{"formula": "Ti4Cu2Al3Pt", "sg": "Amm2, orthorhombic", "xc": "PET-OMat-S (machine-learned potential)", "transverse speed of sound in a polycrystal [km/s]": 2.787, "elastic Debye temperature [K]": 376.6}
{"formula": "MgYCu", "sg": "Pbcm, orthorhombic", "case": "In(Mg) center, 1 in every 8 substituted", "xc": "optB88-vdW", "density of states within about 0.4 eV of the Fermi level [states/eV per atom]": 0.697}
{"formula": "Cs2TcBr4I2(101) slab", "sg": "I4/mmm, tetragonal", "case": "film thickness 12.4 Å", "xc": "MS-PBEl", "work function [eV]": 5.0}
{"formula": "Mg2NiCu", "sg": "Fm-3m, cubic", "xc": "EAM (force field)", "lowest optical phonon at the zone centre (negative if imaginary) [cm⁻¹]": 140.8}
{"formula": "Fr2SnI4(100) slab", "sg": "I4/mmm, tetragonal", "case": "film thickness 15.3 Å", "xc": "r2SCAN meta-GGA", "theoretical band gap [eV]": 1.5}
{"formula": "LiRuBi2O6", "sg": "P21/c, monoclinic", "case": "V(Li) (q = 0) center, 40-atom supercell", "xc": "r2SCAN meta-GGA", "remark": "not the ground state", "net spin moment of the cell [μB]": 11, "largest spin moment on one atom [μB]": 1.621}
{"formula": "ScRh4", "sg": "C2/m, monoclinic", "case": "La(Sc) center, 1 in every 6 substituted", "xc": "DFT (PBEsol)", "density of states within about 0.4 eV of the Fermi level [states/eV per atom]": 1.086}
{"formula": "InGa5As4Sb2", "sg": "Pmm2, orthorhombic", "case": "Ge(Ga) center (site 3 of 5), 1 in every 10 substituted", "xc": "HSE06 hybrid DFT", "theoretical gap between filled and empty levels [eV]": 0.000}
{"formula": "Ti4AgZn", "case": "slab model of the (110) surface, with a thickness of about 8 Å", "xc": "HSEsol", "remark": "doubtful: the cells may be in different spin or electronic states, so their differences needn't come from the stated change", "work function [eV]": 4.4}
{"formula": "BaSrTe2(11-20) slab", "sg": "R3m, rhombohedral", "case": "film thickness 4.7 Å", "xc": "HSE06 hybrid DFT", "electron affinity [eV]": 2.1}
{"formula": "LaCoSb2(101) slab", "sg": "P4/nmm, tetragonal", "case": "film thickness 8.0 Å", "xc": "HSE06 hybrid DFT", "density of states within about 0.2 eV of the Fermi level [states/eV per atom]": 0.241, "spin polarisation near the Fermi level [%]": -2.95, "largest spin moment on one atom [μB]": 1.915}
{"formula": "HfZrS3Te", "sg": "P2/m, monoclinic", "case": "Nb(Hf) center (4-fold site), 1 in every 4 substituted", "xc": "rVV10", "theoretical gap between filled and empty levels [eV]": 0.000}
{"formula": "Ti2Sn3S4Se6", "sg": "Cm, monoclinic", "case": "freestanding sheet, 2 ML", "xc": "r2SCAN+D3(BJ)", "mean distance to the nearest neighbour [Å]": 2.544, "height between the outermost atoms [Å]": 9.361, "mean spacing of the layers [Å]": 6.072}
{"formula": "W4STe7", "sg": "P3m1, trigonal", "case": "As(Te) center (site 1 of 7), 1 in every 28 substituted", "xc": "vdW-DF2", "remark": "doubtful", "net spin moment of the cell [μB]": 0.333, "largest spin moment on one atom [μB]": 0.051}
{"formula": "PtCu2Al", "sg": "C2/m, monoclinic", "case": "Cu(Pt) (q = 0) center, 36-atom supercell", "xc": "DFT (PBEsol)", "density of states within about 0.4 eV of the Fermi level [states/eV per atom]": 0.316}
{"formula": "In2Sb2Se3Te3", "sg": "P1", "case": "sheet, 2 layers", "xc": "HISS", "theoretical band gap [eV]": 0.0}
{"formula": "MgCd4Hg3S8", "sg": "P3m1, trigonal", "case": "V(Cd) (q = 0) center (site 4 of 4), 48-atom supercell, referenced to the pure elements", "xc": "r2SCAN meta-GGA", "formation energy [eV]": 4.5}
{"formula": "Mn2NiO8", "sg": "P-3, trigonal", "case": "freestanding sheet, 3 ML", "xc": "LDA+U", "largest spin moment on one atom [μB]": 1.658}
{"formula": "Nb4CuGaC2", "sg": "P-6m2, hexagonal", "xc": "MACE-MPA-0 (machine-learned potential)", "shear modulus (Hill average) [GPa]": 62.69, "Young's modulus (Hill average) [GPa]": 165.5, "elastic constant C11 [GPa]": 238.2, "elastic constant C12 [GPa]": 115.4, "elastic constant C13 [GPa]": 113.8, "elastic constant C33 [GPa]": 220.1}
{"formula": "Cd6SSe3Te2", "sg": "Cm, monoclinic", "case": "F(i) (q = 0) center, 24-atom supercell, referenced to the pure elements", "xc": "PET-MAD-S 1.6 (machine-learned potential)", "formation energy [eV]": -2.4}
{"formula": "La4GeSb", "sg": "P21/m, monoclinic", "xc": "DFT-LDA", "density of states within about 0.4 eV of the Fermi level [states/eV per atom]": 1.104}
{"formula": "MoCo2Ni(100) slab", "sg": "I-4m2, tetragonal", "case": "film thickness 5.3 Å", "xc": "r2SCAN meta-GGA", "surface energy [J/m²]": 2.8}
{"formula": "BeCdSnPbAs4", "sg": "C2, monoclinic", "xc": "PET-OMAD-S (machine-learned potential)", "volume [Å³ per atom]": 25}
{"formula": "LaPtAs", "sg": "P63/mmc, hexagonal", "case": "B(i) (q = 0) center, 24-atom supercell", "xc": "r2SCAN meta-GGA", "largest shift of a host atom [Å]": 0.595}